[r2SCAN+rVV10] FrGeAt3 in R3m: volume = 45.6 Å³ per atom
[r2SCAN+U+rVV10] CsTl2MoBr8 in P2/m: volume = 33.4 Å³ per atom
[r2SCAN meta-GGA] La8Ni2Rh in C2/m: volume = 31.5 Å³ per atom
[r2SCAN+rVV10] C16H14N4O6 in C2/c: volume = 8.9 Å³ per atom